First-principles data

When UNi2Si2 [P4/nmm] is calculated with AM05 (remark: not the ground state), the average DOS within approximately ±0.2 eV of the Fermi level is 1.851 states/eV per atom, the spin polarization around the Fermi energy is 72.07 % and the maximum local spin moment is 1.399 μ_B. When MoSi<sub>2</sub>Zr<sub>2</sub> [P4/mbm] is calculated with GGA-PBEsol, the average DOS within approximately ±0.2 eV of the Fermi level is 0.360 states/eV per atom, the G<sub>H</sub> is 114.7 GPa, the Young's modulus (Voigt–Reuss–Hill average) is 282.5 GPa, the C11 is 321.1 GPa, the C12 is 122.2 GPa and the C13 is 110.3 GPa.